{"formula": "Ta3Be2GaC", "sg": "Fd-3m", "xc": "r2SCAN meta-GGA", "net magnetization [μB per atom]": 0.0}
{"formula": "intermetallic Sc3CoGa2Al9", "sg": "P4/mmm", "xc": "r2SCAN meta-GGA", "net magnetization [μB per atom]": 0.0}